Calculated properties

We ran r2SCAN+rVV10//rev-vdW-DF2 on palladium hydride (PdH) (space group Fm3̄m) (remark: not checked against measurements; counts from a falsely ferromagnetic state of an element; has imaginary modes) and found that its harmonic ΔG of formation from Pd(s) + H₂(g) at 200 °C and 1 bar H₂ is -0.064 eV per atom, its harmonic ΔG of formation from Pd(s) + H₂(g) at 300 °C and 1 bar H₂ is -0.054 eV per atom and its harmonic ΔG of formation from Pd(s) + H₂(g) at 400 °C and 1 bar H₂ is -0.044 eV per atom. When Cr3Si-type Mo₃Al is calculated with rev-vdW-DF2 (remark: not checked against measurements), the formation free energy at 200 °C including harmonic vibrational contributions is -0.214 eV per atom, the formation free energy at 300 °C including harmonic vibrational contributions is -0.210 eV per atom and the formation free energy at 400 °C including harmonic vibrational contributions is -0.207 eV per atom. When palladium dioxide (PdO₂) (space group P4₂/mnm) is calculated with optB88-vdW//rev-vdW-DF2 (remark: not checked against measurements; counts from a falsely ferromagnetic state of an element; has imaginary modes; open d shells are described poorly without a U), the harmonic ΔG of formation from Pd(s) + O₂(g) at 200 °C and 1 bar O₂ is -0.210 eV per atom, the harmonic ΔG of formation from Pd(s) + O₂(g) at 300 °C and 1 bar O₂ is -0.155 eV per atom and the harmonic ΔG of formation from Pd(s) + O₂(g) at 400 °C and 1 bar O₂ is -0.100 eV per atom. We ran optB88-vdW//rev-vdW-DF2 on Zr₃Al₂ (space group P4₂/mnm) (remark: not checked against measurements) and found that its formation free energy at 200 °C including harmonic vibrational contributions is -0.385 eV per atom, its formation free energy at 300 °C including harmonic vibrational contributions is -0.382 eV per atom and its formation free energy at 400 °C including harmonic vibrational contributions is -0.379 eV per atom. We ran rev-vdW-DF2 on dicobalt silicide (Co₂Si) (space group Pnma) (remark: not checked against measurements; a lower electronic state may exist) and found that its formation free energy at 200 °C including harmonic vibrational contributions is -0.430 eV per atom, its formation free energy at 300 °C including harmonic vibrational contributions is -0.429 eV per atom and its formation free energy at 400 °C including harmonic vibrational contributions is -0.427 eV per atom. When Ti₃Si (space group P4₂/n) is calculated with optB88-vdW//rev-vdW-DF2 (remark: not checked against measurements), the formation free energy at 200 °C including harmonic vibrational contributions is -0.452 eV per atom, the formation free energy at 300 °C including harmonic vibrational contributions is -0.451 eV per atom and the formation free energy at 400 °C including harmonic vibrational contributions is -0.449 eV per atom. We ran optB88-vdW//rev-vdW-DF2 on Ti₄P₃ (space group I4̄3d) (remark: not checked against measurements) and found that its harmonic Gibbs free energy of formation at 200 °C from solid Ti and black phosphorus is -1.156 eV per atom, its harmonic Gibbs free energy of formation at 300 °C from solid Ti and black phosphorus is -1.151 eV per atom and its harmonic Gibbs free energy of formation at 400 °C from solid Ti and black phosphorus is -1.146 eV per atom. We ran rev-vdW-DF2 on corundum vanadium sesquioxide (space group R3̄c) (remark: not checked against measurements; open d shells are described poorly without a U) and found that its harmonic ΔG of formation from V(s) + O₂(g) at 200 °C and 1 bar O₂ is -2.144 eV per atom, its harmonic ΔG of formation from V(s) + O₂(g) at 300 °C and 1 bar O₂ is -2.084 eV per atom and its harmonic ΔG of formation from V(s) + O₂(g) at 400 °C and 1 bar O₂ is -2.026 eV per atom.